| Crystal | Case | Method | Remark | Result |
|---|---|---|---|---|
| gaseous CdCl2 | name: cadmium dichloride | r2SCAN-D4//ωB97X-D3(BJ) | not checked against measurements; this method's vertical and adiabatic electronic energies are in an impossible order, so at least one is poor | AIE 10.88 eV |
| gaseous Mn(CO)2(OH2) | name: aquadicarbonylmanganese | ωB97M-V//ωB97X-D3(BJ) | not checked against measurements; spin-contaminated | AIE 5.38 eV |
| gaseous SeH(NiPr2) | name: (diisopropylamido)hydridoselenium | ωB97M-V//ωB97X-D3(BJ) | not checked against measurements; the ion is at best metastable | AIE 7.25 eV |
| gaseous VEt2(OH) | name: diethyl(hydroxo)vanadium | ωB97M-V//ωB97X-D3(BJ) | not checked against measurements | adiabatic ionisation energy to the rearranged cation 6.59 eV |
| gaseous Co(acac)(C4H6) | name: (acetylacetonato)(butadiene)cobalt | B2GP-PLYP-D3(BJ)//ωB97X-D3(BJ) | not checked against measurements; a ground state's spin is unsure | AIE 6.27 eV; adiabatic electron affinity 0.63 eV; anion VDE 1.59 eV |
| gaseous NbF4(OMe2) | name: (dimethyl ether)tetrafluoroniobium | ωB97M-V//ωB97X-D3(BJ) | not checked against measurements | AIE 7.07 eV |
| gaseous YCl(NHtBu) | name: (tert-butylamido)chloroyttrium | ωB97M-V//ωB97X-D3(BJ) | not checked against measurements | adiabatic ionisation energy to the rearranged cation 5.48 eV |
| gaseous BCl2(hmds) | name: (bis(trimethylsilyl)amino)dichloroborane | r2SCAN-D4//ωB97X-D3(BJ) | not checked against measurements | AIE 8.16 eV |
| gaseous Zr(vinyl)(NMe2)2 | name: bis(dimethylamido)(vinyl)zirconium | ωB97M-V//ωB97X-D3(BJ) | not checked against measurements | AIE 5.33 eV |
| gaseous TiEt3 | name: triethyltitanium | ωB97M-V//ωB97X-D3(BJ) | not checked against measurements | adiabatic ionisation energy to the rearranged cation 5.50 eV |
| gaseous NbF4(NCMe) | name: (acetonitrile)tetrafluoroniobium | ωB97M-V//ωB97X-D3(BJ) | not checked against measurements | AIE 6.90 eV |
| gaseous [ZnBr2]2 | name: zinc dibromide dimer | PBE0-D3(BJ)//ωB97X-D3(BJ) | not checked against measurements; this method's vertical and adiabatic electronic energies are in an impossible order, so at least one is poor | AIE 10.02 eV |
| gaseous Nb(tBu)F4 | name: (tert-butyl)tetrafluoroniobium | ωB97M-V//ωB97X-D3(BJ) | not checked against measurements; the ion is at best metastable | AIE 8.70 eV |
| gaseous SbH2(NHtBu) | name: (tert-butylamido)dihydridoantimony | ωB97M-V//ωB97X-D3(BJ) | not checked against measurements; the ion is at best metastable | AIE 7.80 eV; adiabatic electron affinity -0.31 eV; anion VDE 0.96 eV |
| gaseous CrO2(OiPr)2 | name: diisopropoxodioxochromium | ωB97M-V//ωB97X-D3(BJ) | not checked against measurements; the double hybrid and the other functionals disagree; the ion is at best metastable | AIE 9.54 eV |
| gaseous Co(NO)(py) | name: nitrosyl(pyridine)cobalt | ωB97M-V//ωB97X-D3(BJ) | not checked against measurements; a ground state's spin is unsure; spin-contaminated | adiabatic ionisation energy to the rearranged cation 5.69 eV |
| gaseous InCl(iPr-amd) | name: chloro(N,N'-diisopropylacetamidinato)indium | ωB97M-V//ωB97X-D3(BJ) | not checked against measurements | AIE 6.20 eV |
| gaseous Ge(GeH3)Cl3 | name: trichloro(germyl)germane | CCSD(T)//ωB97X-D3(BJ) | not checked against measurements | AIE 9.90 eV; vertical electron affinity 0.21 eV; adiabatic electron affinity 1.33 eV; anion VDE 3.22 eV |
| gaseous MnCp(CO)2(N2) | name: dicarbonyl(cyclopentadienyl)(dinitrogen)manganese | PBE0-D3(BJ)//ωB97X-D3(BJ) | not checked against measurements; the double hybrid and the other functionals disagree | AIE 7.18 eV; AEA to a weakly bound anionic complex of fragments 0.52 eV |